Within HSE06, a P substitutional on Mg (PMg) in magnesium aluminium oxide [Cmcm] (1 in 10) is found to have a ΔE_sub of 6.9 eV.

Within PBEsol, a Pt substitutional on Co (PtCo) in TiCoNiZn [F-43m] (1 in 8) is found to have a ΔE_sub of -0.8 eV.